DFT results

•Ga≡N3 defect near the interface of SiO2 on polar-face Al0.25Ga0.75N, 0.6 Å into the Al0.25Ga0.75N from interface 1, the metal face, (0001), of Al0.25Ga0.75N against SiO2, total charge 0, reaction: among the atoms of Ga-H + HF, a step that breaks Ga-H and O-H and forms Al-F, Ga-O, Ga-O and H-H
functional: r2SCAN meta-GGA
remark: one path at one site in one model; a more direct path may be much lower; may include a change elsewhere in the stack; more than one step, with one saddle converged; not checked against measurements
saddle-point energy measured from the neutral passivated site and a gas-phase HF molecule at infinite separation: -0.44 eV

Ge_2O≡Ge dangling bond near the Ge(001)/HfO2 interface, 0.4 Å into the Ge from interface 2, the lower (001) face of Ge against HfO2, total charge 0, reaction: among the atoms of Ge-H + HF, a step that breaks Ge-H, O-Hf, Hf-O, O-H and Hf-F and forms Ge-F, Hf-O and H-H
functional: HSE06 hybrid DFT
remark: one path at one site in one model; a more direct path may be much lower; an end point may not be fully relaxed; may include a change elsewhere in the stack; more than one step, with one saddle converged; not checked against measurements
saddle-point energy measured from the neutral passivated site and a gas-phase HF molecule at infinite separation: 0.50 eV